First-principles data

| Formula | Symmetry | Case | Functional | Energy relative to the unstrained cell [meV/atom] | Mean in-plane stress, positive in tension [GPa] |
|---|---|---|---|---|---|
| cuprite Cu2O | - | biaxial ε∥ = +2%, (110) plane | PBEsol+U | 1.088 | 0.751 |
| Co3PtN | Pm-3m | biaxial ε∥ = +1%, (001) plane | SevenNet-0 (machine-learned potential) | 2.493 | 3.706 |
| KAuC2 | P4_2/mmc | biaxial ε∥ = +2.4%, (001) plane | DFT (r2SCAN) | 18.60 | 4.779 |
| Sn2TiS2Se4 | P-3m1 | biaxial ε∥ = -1.5%, (0001) plane | MACE-MPA-0+D3(BJ) (machine-learned potential) | 4.596 | -2.167 |